| Crystal | System | Method | Remark | Mg 2p3/2 binding energy shift relative to the substrate peak [eV] |
|---|---|---|---|---|
| clean MgO(100) | surface Mg atom (bonded to 5 O, and to F of the adsorbate; 2.2 Å below the adsorbate-free surface's top heavy atom) beside reacted F2 (split into 2 × F (on Mg)), at a coverage of 0.71/nm² | PBEsol ΔSCF on r2SCAN+rVV10 geometries | its lab check passed, but had no case like this; other products may be lower | 0.13 |